First-principles data

When phosphorus substituting for aluminum at the Σ5 (310)[001] symmetric tilt grain boundary in θ-CuAl2 (substitutional at an Al site 2.4 Å from the GB plane, one solute per 0.91 nm²) is calculated with r2SCAN (remark: not checked against measurements), the segregation energy from substitutional solution in the CuAl2 bulk (negative when the solute is bound) is -0.04 eV.